According to GGA-PBEsol, the neutral C interstitial (C<sub>i</sub>) in niobium (32-atom simulation cell) has a maximum atomic displacement in the host lattice of 0.421 angstrom.
At the r²SCAN+SOC level, ThAl3 in P63/mmc shows a formation energy per atom of -0.4 eV atom⁻¹. In the lab, it shows a formation enthalpy of -26.7 kcal/mol (298 K).
At the DFT-LDA level, Ti<sub>2</sub>SnO<sub>6</sub> in C222 (remark: doubtful: it includes the strain energy of another functional's geometry) shows a formation energy per atom of -2.6 eV atom⁻¹.
At the RPBE level, Sr<sub>2</sub>LaIn in Fm-3m (remark: doubtful: the cell and its end members may not have kept one structure) shows an enthalpy of mixing ΔH<sub>mix</sub> from the Fm-3m end members Sr<sub>3</sub>In and La<sub>3</sub>In of 165.6 meV atom⁻¹.
At the HSE level, substitutional Pb on the Sb site (Pb<sub>Sb</sub>) in a sheet of BiSbTe<sub>3</sub> (with 25% lead and +3% equibiaxial strain in the sheet plane) (remark: doubtful) shows a net spin magnetic moment per cell of 0.499 Bohr magnetons and a maximum atom-resolved spin moment of 0.049 Bohr magnetons.
At the HSE06@PBE level, BaSrIn<sub>2</sub>O<sub>5</sub> in Cm shows a computed energy band gap of 2.1 eV.
According to r²SCAN+rVV10, a neutral Te vacancy (V<sub>Te</sub>) (site 4 of 4) in MoSeTe in Cm (24-atom simulation cell) has an average outward relaxation of the first-neighbor shell around the defect of -0.066 angstrom and a maximum atomic displacement in the host lattice of 0.071 angstrom.
At the HSE06@PBE level, ordered Ga<sub>0.5</sub>Al<sub>0.5</sub>P (11-20) in R3m (t<sub>film</sub> = 3.9 Å) shows a CBM depth below vacuum of 3.5 eV.